Calculated properties

Zn3SeTe2 (Cmc21, #36), neutral V_{Zn} (site 1 of 3), 24-site supercell, all Δμ = 0 relative to the elemental phases
functional: PBE+D3(BJ)
remark: doubtful: it includes the strain energy of another functional's geometry
energy of formation: 2.33 eV

AlBNP (010) surface (Cm, #8), 6.1 Å thin film
functional: GGA-PBEsol
electron affinity χ: 3.76 eV

TaSiC2, (11-20) surface slab, film thickness ~10 Å, plane indexed on the ordered lattice
functional: r²SCAN+SOC
DOS within ~0.2 eV of E_F: 0.202 states/eV per atom

Cs5RbCl6 (P-3m1, #164)
functional: GGA-PBEsol
lowest optical phonon frequency at Γ (imaginary shown as negative): 23.97 cm⁻¹

LaScBiAlO6 (R3, #146)
functional: AM05
electron effective mass m*: 1.09 m0

RuCoNiAl (F-43m, #216)
functional: LDA
magnetic moment: 0.41 μ_B/atom

Si2CGe (P3m1)
functional: PW91
DOS within ~0.2 eV of E_F: 0.244 states/eV per atom

HfZr2TiSe8 (P2/m, #10), isolated sheet, 2 layers thick
functional: optB88-vdW
ionization potential (IP): 5.65 eV

Mo3Se5S, isolated sheet
functional: GGA-PBE
average nearest-neighbor distance: 2.483 Å
vertical distance between the top and bottom atoms: 3.389 Å
cell parameter a: 5.708 Å
average distance from Se to its 3 nearest neighbors: 2.542 Å
average distance from S to its 3 nearest neighbors: 2.410 Å

GaAlO3 (R-3), neutral O interstitial, 40-atom cell, from the pure elements
functional: SevenNet-l3i5+D3(BJ) (machine-learned potential)
energy of formation: 2.94 eV

2H-ScCuO2 (11-20) surface (P63/mmc, #194), 6.5 Å thin film
functional: PET-MAD-S 1.6 (machine-learned potential)
surface energy σ: 1.20 J/m²

Zn4Se3S (Pm-3m, #221)
functional: LDA
DOS within ~0.4 eV of E_F: 0.315 states/eV per atom
maximum zone-centre phonon frequency ω_max of the modelled cell: 202.6 cm⁻¹

PbSn4Se5 (I4/mmm), (100) surface, 8.6 Å film
functional: LDA
remark: doubtful: it includes the strain energy of another functional's geometry
surface energy σ: 0.39 J/m²

SrZrAl2Ge2 (010) surface (Imm2, #44), 6.4 Å thin film
functional: PET-OMAD-S (machine-learned potential)
surface energy σ: 0.86 J/m²

Hg3Zn3TeSe5 (P31m, #157)
functional: PET-MAD-S 1.6 (machine-learned potential)
heat of formation: -0.50 eV atom⁻¹

Fe3Co2Ni (P4/mmm, #123)
functional: GGA-PBEsol
DOS within ~0.4 eV of E_F: 0.962 states/eV per atom
spin polarisation of the electronic states near the Fermi level: -68.41 %
maximum local spin moment: 2.752 μ_B

wolframite-type ScTaO4 (010) surface, 11.4 Å thin film
functional: GGA-PBE
ionization potential (IP): 7.01 eV

c-Si (001) surface, hydrogen-terminated film, 5.4 Å thick
functional: HSE06@PBE
ionization potential (IP): 5.80 eV

In4Se3 (100) surface (Pnnm, #58), 12.1 Å thin film
functional: GGA-PBE
remark: doubtful: it includes the strain energy of another functional's geometry
surface energy σ: 0.22 J/m²

zinc blende BAs, neutral V_{B}, supercell of 54 atoms, under boron-rich conditions
functional: SevenNet-0+D3(BJ) (machine-learned potential)
energy of formation: 0.72 eV

alpha-CdSO4 (Pmn21, #31), Cu_{Cd}, 1 out of 4
functional: r²SCAN
total magnetic moment per cell: 1 μ_B
maximum local spin moment: 0.703 μ_B

Li3In (Fm-3m, #225), Cd_{Li} (next to 8 Li), 1 out of 24
functional: PBE+D3(BJ)
DOS within ~0.4 eV of E_F: 0.376 states/eV per atom

SnSi5 (11-20) surface (P3m1, #156), hydrogen-terminated film, 6.0 Å thick
functional: PBE0
electron affinity χ: 2.81 eV

YScInN3 (I4mm), (110) surface, 7.0 Å film
functional: HSE
electron affinity χ: 2.47 eV